Calculated properties

rVV10 run on Sn2Te (space group P21/m) finished: DOS within ~0.4 eV of E_F = 0.221 states/eV per atom, shear modulus (VRH average) = 13.07 GPa, E_VRH = 34.11 GPa, Poisson's ratio from the Hill-averaged bulk and shear moduli = 0.304
r2SCAN+SOC run on Zr3Ta3Al2C4 (space group P3m1), Al_Ta[0] (site 2 of 3), 36 atoms per supercell finished: DOS within ~0.4 eV of E_F = 0.307 states/eV per atom
r2SCAN meta-GGA run on A15 Mo3Ge, Na_Mo, sublattice concentration 1/24 finished: DOS within ~0.4 eV of E_F = 0.486 states/eV per atom
r2SCAN+SOC run on SrIrZn2 (space group P63/mmc), Au substituting for Zn, 1 in 16 finished: DOS within ~0.4 eV of E_F = 0.507 states/eV per atom
DFT-LDA run on Au5Sn (space group R32), In substituting for Au (next to 10 Au and 2 Sn), 1 in 20 (remark: doubtful) finished: DOS within ~0.4 eV of E_F = 0.259 states/eV per atom
HISS run on θ-TaN (space group P-6m2), Cl substituting for N, 1 in 18 finished: DOS within ~0.4 eV of E_F = 0.110 states/eV per atom
DFT (PBEsol) run on A15 Nb3Ir, Ag_Ir, sublattice concentration 1/8 finished: DOS within ~0.4 eV of E_F = 0.816 states/eV per atom
optB88-vdW run on Ba2Mg3AlGe4 (space group P-4m2) finished: DOS within ~0.4 eV of E_F = 0.196 states/eV per atom
HSE06 hybrid DFT run on C15 NbCo2 (space group Fd-3m), Bi_Co, sublattice concentration 1/16 finished: DOS within ~0.4 eV of E_F = 0.724 states/eV per atom
DFT (PBEsol) run on FeNi14Si (space group P4/mmm), neutral H interstitial, 32-atom cell finished: DOS within ~0.4 eV of E_F = 1.254 states/eV per atom, spin polarization near E_F = -41.90 %, total spin moment m_s of the cell = 17.09 Bohr magnetons, maximum local spin moment = 2.718 Bohr magnetons
AM05 run on CaLaY2Ru (space group P4/mmm), neutral La vacancy, 30-atom cell finished: DOS within ~0.4 eV of E_F = 0.974 states/eV per atom
DFT (PBEsol) run on Rh (space group Fm-3m) finished: DOS within ~0.4 eV of E_F = 1.372 states/eV per atom
HSE06 hybrid DFT run on Zr3Pd2In (space group P4/mmm) finished: DOS within ~0.4 eV of E_F = 0.702 states/eV per atom
N12 run on Cu2SiTe3 (space group Cm) finished: DOS within ~0.4 eV of E_F = 0.180 states/eV per atom
DFT (PBEsol) run on Ba2SnBi2 (space group P4/mbm), V_Sn[0], 30 atoms per supercell finished: DOS within ~0.4 eV of E_F = 0.463 states/eV per atom
DFT (PBEsol) run on La5CoSn (space group P4/mmm), Ni_Co, sublattice concentration 1/4 finished: DOS within ~0.4 eV of E_F = 1.195 states/eV per atom